methylated amorphous SiO2 (a model of SiOCH), with 2.8 Si-CH3 and 1.4 OH per nm², full inhibitor layer of aniline (bound by aniline → C6H6N* + H*, opening a bond of the surface), 1.45 nm² cell, 4.1 molecules per nm² by r2SCAN+rVV10 (remark: this method missed its lab check on layers' densities and losses; one patch of a glass that a learned potential made; sensitive to the site; the layer with a gap isn't in its best packing; the slab may have a lower form; this layer may not form) -> reaction energy for returning the most weakly bound molecule to the layer -0.53 eV
a-InGaZnO (In:Ga:Zn = 2:1:1), Ga atom (bonded to 4 O at 1.82 to 1.91 Å) (the higher in coupling of 2 such), pristine, quenched model 1 by r2SCAN with semicore states (remark: such values missed their lab check; a learned potential made the glass) -> ⁷¹Ga quadrupole coupling constant (C_Q) 22.5 MHz
rutile TiO2 with 1 Ti replaced by Lu and 1 O by F in a supercell of 8 formula units, lowest-energy config. found, stress = 0, s.g. Imm2, ideal-rutile axes a ≤ b by DFT-LDA (remark: the same calculation in PBEsol on the r2SCAN+rVV10 structure missed its lab check) -> ε_∞ along a 6.48, high-frequency relative permittivity ε_∞ in the b direction 6.48, optical-frequency dielectric constant for E ∥ c 7.39
zinc indium gallium oxide (ZnInGaO4) in R3m, Nb substitutional on Zn, ordered cell, q = +3, no phonon-electron scattering, n_def = 1e20 cm⁻³, isotropic average by HSE06 (partly with r2SCAN force constants) + T-matrix and Boltzmann transport (remark: the same calculation in r2SCAN missed its lab check on dopants that give free carriers; the defect's scattering is probably a little low; the real, disordered material conducts heat much less well; probably a little high, from the phonon mesh) -> κ_L reduction at 300 K 30 %, increase in inverse thermal conductivity at 300 K 17 m K/kW
gaseous TiF2(NMe2)2⁺, doublet, cation of: bis(dimethylamido)difluorotitanium by ωB97X-D3(BJ) -> minimum Hirshfeld spin population on a single dimethylamido ligand 0.33, maximum Hirshfeld spin population on a single dimethylamido ligand 0.84
EtNH2 adsorbed on a free monolayer of MoS2, molecular adsorbate, areal density 0.72 nm⁻² by r2SCAN+rVV10 -> slab deformation energy 0.00 eV, adsorbate distortion energy 0.00 eV, adsorbate-slab interaction energy, excluding deformation energies -0.32 eV, nonlocal dispersion contribution to the adsorption energy -0.21 eV
aqueous complexation of [Hf(OH)2(H2O)6]²⁺ by H2O2 yielding [Hf(HO2)(OH)(H2O)5]²⁺ + 2 H2O, ligand, in any protonation state: peroxide by DLPNO-CCSD(T)/CBS//B3LYP-D4 plus ωB97M-V/SMD solvation with no outer waters (remark: not checked against measurements, and ωB97M-V/SMD's mean absolute error on binding constants is 8.1 log units) -> log_10 K (25 °C) 5.3
the gas-phase dissociative electron attachment e⁻ + Al(OMe)3 → Al(OMe)2 + OCH3⁻ by CCSD(T)//ωB97X-D3(BJ) (remark: not checked against measurements) -> thermochemical onset at 0 K 3.43 eV
NO⁻ formation from gaseous Co(CO)2(NO)(OH2) by electron-induced ion-pair dissociation, leaving Co(CO)2(OH2)⁺ by PBE0-D3(BJ)//ωB97X-D3(BJ) (remark: not checked against measurements) -> thermochemical onset at 0 K 7.76 eV
a-In-Zn-O (cation ratio In:Zn = 5:1), O atom (bonded to 4 In; 3.25 Å from the defect) at an O vacancy (charge 0; the missing O was bonded to 4 In; nearest metals In at 1.8 Å, In at 2.0 Å, In at 2.8 Å, In at 2.8 Å and In at 3.7 Å) by HSE06 on r2SCAN geometries (remark: such values missed their lab check; a learned potential made the glass; the structure isn't a minimum in HSE06; it may ionize in a larger cell; includes a lasting rearrangement of the glass) -> C_Q (e²qQ/h) of ¹⁷O 1.85 MHz
gas-phase ion-pair formation e⁻ + dmbd → CH3CCH2⁺ + CH3CCH2⁻ + e⁻, parent molecule: 2,3-dimethyl-1,3-butadiene by r2SCAN-D4//ωB97X-D3(BJ) (remark: not checked against measurements) -> thermochemical onset at 0 K 11.34 eV
Si(110) with adsorbed H covering the rest of the surface, band of the umbrella of GeH3 bonded to Si (one mode per cell) at the reacting site before the step GeH3* → GeH* + H2(g) (at two bonded surface atoms (Si-GeH3 and Si-H)), 1.3 nm² surface cell by r2SCAN+rVV10 -> ν̃_harm 784 cm^-1, harmonic frequency with H replaced by D 562 cm^-1
gallium arsenide (GaAs), Ar interstitial, under the most favourable growth conditions for the dopant, Δμ_Ar = 0 eV relative to the elemental phase by r2SCAN with HSE06 band edges (remark: a lower state may be missing; not checked against measurements) -> energy of formation for net charge 0 with the electron chemical potential at the VBM 4.79 eV, defect formation enthalpy with the Fermi energy at midgap 4.79 eV
sapphire (Al2O3), Ge substitutional on Al, charge 0, spin 1/2, about C3 symmetry, nucleus: Al with 6 O at 1.84 to 1.98 Å, 2.85 Å from the atom with the most spin, mean of 3 alike by HSE (remark: this charge is never the stable one) -> quadrupole coupling constant C_Q(²⁷Al) 1.95 MHz, asymmetry parameter η 0.76, ∫(ρ↑ − ρ↓) dV over the atom's Voronoi cell -0.001 electrons, PAW-sphere p spin population of the atom -0.001 electrons
amorphous In-Ga-Zn oxide (In:Ga:Zn = 5:1:6), O atom (of a hydroxyl; neighbours Zn at 1.98 Å (which has 3 O), In at 2.21 Å (6 O), In at 2.23 Å (6 O); H at 1.015 Å; 1.01 Å from the defect) at an O vacancy holding two H (charge +2; as one H on metal and a hydroxyl; the missing O was bonded to 1 In, 1 Ga and 1 Zn; nearest metals Zn at 1.7 Å, Ga at 2.0 Å, In at 2.8 Å, Zn at 3.3 Å and Zn at 3.3 Å) by LAK ΔSCF on r2SCAN geometries (remark: a learned potential made the glass; without the cell's charged background, about 0.2 eV higher per unit of positive charge) -> ΔE_B(O 1s) with respect to the pristine-film O average 1.57 eV
gallium nitride (GaN), H interstitial, charge +1, defect conc. 1E20 cm-3, w/o free-carrier scattering by HSE06 (partly with r2SCAN force constants) + T-matrix and Boltzmann transport (remark: the same calculation in r2SCAN missed its lab check on dopants that give free carriers; the defect's scattering is probably a little low; rough, as an atom is too loosely held to be harmonic) -> κ_L (⊥ c, 300 K) 109 W/mK, lattice thermal conductivity along the c axis at 300 K 82.2 W/mK
reaction Ni(iPr-amd)* → Ni(CH3CH(CH3)NC(CH2)NCH(CH3)CH3)* + H* on Si-terminated NiSi2(111), iPr-amd: N,N'-diisopropylacetamidinate by harmonic transition-state theory on rev-vdW-DF2 (remark: this method missed its lab check on barriers; the barrier may be too low, as DFT didn't follow the whole path) -> log10(k_1/s⁻¹), forward step, T = 200 °C -1.4, log10(k_1/s⁻¹), forward step, T = 300 °C 1.0, log10(k_1/s⁻¹), forward step, T = 400 °C 2.8, log10 of the reverse reaction rate per site in s⁻¹ at unit coverages and 300 °C 7.0
P solute atom at the Σ9 (221) symmetric tilt grain boundary about the [1-10] axis in body-centred cubic Mo, A = 0.89 nm² per solute by GGA-PBEsol (remark: the same calculation in r2SCAN missed its lab check) -> min E_seg vs. substitutional solute in bulk Mo (E_seg < 0: segregation favored) -2.01 eV
clean Si(001)-(2×1), reaction H2O(g) → OH* + H* (dissociative adsorption) at neighbouring atoms of two dimers in one row (bare Ge and bare Ge), 2.36 nm² supercell by rev-vdW-DF2//r2SCAN+rVV10 (remark: not checked against measurements; the adsorbed state is at another site) -> adsorption energy before reaction (negative if bound) -0.78 eV
wurtzite-structure ZnO with 75% of its cation sites occupied by Mg, zero external stress, random alloy modelled by one Mg36Zn12O48 SQS, no domain walls by r2SCAN+rVV10 (remark: this method missed its lab check) -> piezoelectric strain constant d33 25.4 pm/V, piezoelectric strain constant d31 -10.4 pm/V, piezoelectric strain constant d15 -7.8 pm/V, thin-film piezoelectric coefficient d33,f along c, substrate-clamped 11.36 pm/V
clean (0001) facet of Ru, reaction RuO4 → RuO3* + O* at a full inhibitor layer of trimethoxy(propyl)silane (bound by Si(nPr)(OMe)3 → SiC6H15O3* + ½ H2; 1.9 per nm²), less one molecule per cell,, cell footprint 1.57 nm², gas pressure set to 10 Pa by transition-state theory on r2SCAN+rVV10 (remark: not checked against measurements; an unconfirmed saddle; with estimated vibrations) -> log10 of the site-normalized net reaction rate in s⁻¹ at 150 °C, with competing channels neglected 4.3, log10 of the site-normalized net reaction rate in s⁻¹ at 250 °C, with competing channels neglected 4.3, log10 of the site-normalized net reaction rate in s⁻¹ at 350 °C, with competing channels neglected 4.2
uncovered (0001) face of cobalt, surface Co atom (bonded to 9 Co, and to 2 C and O of the adsorbate; 0.1 Å above the adsorbate-free surface's top heavy atom) beside intact adsorbed acetylacetone (enol), surface coverage 1.19 nm⁻² by RPBE ΔSCF on r2SCAN+rVV10 geometries (remark: its lab check passed, but had no case like this; its calibration, in a metal, may not carry over; about the mean of a spin-split line) -> Fermi-referenced Co 2p3/2 XPS binding energy calibrated to a single measured peak 778.16 eV
the reaction MoO2(NH2)Br2* → MoO2(NH2)Br* + Br* on Mo/N-terminated β-Mo2N(001) by rev-vdW-DF2 (remark: this method missed its lab check) -> reaction barrier measured from the adsorbed reactant 0.08 eV
pair of neutral Mg and Zn atoms in vacuum, lowest state found, referenced to the free atoms by scalar-relativistic CCSD(T) (remark: not checked against measurements) -> interatomic potential at 1.8 Å 4.308 eV, interatomic potential at 2 Å 2.390 eV, interatomic potential at 2.2 Å 1.306 eV, interatomic potential at 2.4 Å 0.703 eV, interatomic potential at 2.6 Å 0.372 eV, interatomic potential at 2.8 Å 0.193 eV